crystal; case; functional; remark; result
V_O near the GeO2/Ge(001) interface; 0.6 Å into the amorphous GeO2 from interface 1, total charge 0, reaction: among the atoms of Ge-Ge + NH3, a step that breaks N-H and forms Ge-H; HISS; "one path at one site in one model; a more direct path may be much lower; an end point may not be fully relaxed; the path dips below its start; not checked against measurements"; forward activation energy 0.36 eV
a regular Si-O bond near the interface of HfO2/nitrided SiO2 on Si(001); 1.4 Å into the amorphous SiO2 from interface 2, the first interface of SiO2 with HfO2, total charge 0, reaction: among the atoms of Si-O + a free H atom, a step that breaks Hf-O and Hf-O and forms Hf-O, Hf-O, Hf-O and O-H; r2SCAN+rVV10; "one path at one site in one model; a more direct path may be much lower; the path may cross electronic states; may include a change elsewhere in the stack; not checked against measurements"; forward activation energy 1.06 eV
near-interface Si dangling bond backed by three O, SiO2 on Si(001); 3.1 Å into the amorphous SiO2 from interface 1, total charge 0, reaction: Si-H → bare Si + H on a nearby anion; r2SCAN meta-GGA; "one path at one site in one model; the same calculation in HSE06 missed its lab check"; "forward activation energy 3.57 eV; reverse reaction barrier 0.96 eV; energy of reaction (final minus initial state) 2.60 eV"
•Ge≡Si3 dangling-bond center close to the SiO2/relaxed Si0.75Ge0.25(001) interface; 0.5 Å into the Si0.75Ge0.25 from interface 2, total charge +1, reaction: Ge-H + H in a bond of the channel → bare Ge + H2; HISS; "one path at one site in one model; may include a change elsewhere in the stack; the reactants have a lower arrangement; the same calculation in HSE06 missed its lab check"; "forward activation energy 1.65 eV; energy of reaction (final minus initial state) 0.85 eV"
an O vacancy near the interface of nitrided SiO2 on the polar faces of 4H-SiC; 0.6 Å into the amorphous SiO2 from interface 2, the C face, (000-1), of 4H-SiC against nitrided SiO2, total charge 0, reaction: Si-C + H2 → Si-H + H-C; HSE06 hybrid DFT; "one path at one site in one model; the reactants have a lower arrangement; not checked against measurements"; "forward activation energy 1.92 eV; energy of reaction (final minus initial state) -0.61 eV"
N dangling bond (backed by three Ga) near the interface of SiO2 on the polar faces of GaN; 0.9 Å into the GaN from interface 2, the N face, (000-1), of GaN against SiO2, total charge 0, reaction: N-H → bare N + H on a nearby anion; HSE06 hybrid DFT; "one path at one site in one model; not checked against measurements"; forward activation energy 1.11 eV
oxygen vacancy near the HfO2/GaN(0001) interface; 0.8 Å into the amorphous HfO2 from interface 1, the Ga face, (0001), of GaN against HfO2, total charge +2, reaction: H in the O vacancy + H on a nearby anion → the vacancy + H2; HISS; "one path at one site in one model; may include a change elsewhere in the stack; the reactants have a lower arrangement; not checked against measurements"; "forward activation energy 1.48 eV; energy of reaction (final minus initial state) 1.05 eV"
an N dangling bond (backed by two Al and one Ga) near the interface of SiO2 on the polar faces of Al0.25Ga0.75N; 0.8 Å into the Al0.25Ga0.75N from interface 2, the N face, (000-1), of Al0.25Ga0.75N against SiO2, total charge 0, reaction: N-H → bare N + H on a nearby anion; r2SCAN meta-GGA; "one path at one site in one model; not checked against measurements"; forward activation energy 1.12 eV